Calculated properties

Calculations on MoTeSe (space group No. 61) with HSE06+D3 (remark: relaxed again to a c axis 15% shorter than its try's) yield a wavenumber of the most intense infrared band calculated with HSE06 of 283 cm^-1, a maximum IR mode intensity calculated with HSE06 of 79 km/mol per formula unit, a total IR intensity per unit volume (HSE06) of 3.91 km/mol per Å³, a HSE06 intensity of the strongest IR band as a share of the total IR intensity of 32 % and a highest Γ-point phonon frequency without LO–TO splitting (HSE06) of 345 cm^-1. Calculations on RbPrCdSe3 (space group Cmcm) with HSE06 (remark: with a line 87% as strong at 122 cm⁻¹) yield a wavenumber of the most intense infrared band calculated with HSE06 of 115 cm^-1.